Calculated properties

Calculations on B18PW5 (No. 156) with r²SCAN yield a net moment of 0.00 μB per atom.
Calculations on CrSn7O16 (chromium tin oxide) (No. 71) with r2SCANh yield a density of 6.77 g/cm³ and an energy above competing phases of 29 meV/atom.